DFT-r2SCAN run on Zn segregant at the Ta-terminated Rh(111)/WC-type TaN(0001) coincidence interface, Γ = 1/1.00 atoms/nm², 16:13 interface supercell, twisted by 13.9°, TaN lattice strained 1.5% and 1.5% (remark: not checked against measurements; an idealized interface, with no sites tried inside the TaN; the host has moments that may be an artifact; the conductor would break within itself first) finished: free-surface segregation energy of a substitutional solute in rhodium, segregated to the Rh fracture surface (negative if bound) = -0.60 eV